Calculated properties

Within rev-vdW-DF2, a sheet of HgIrCl6 (C2) (1 layer) is found to have a net magnetization of 0.1 μB/atom.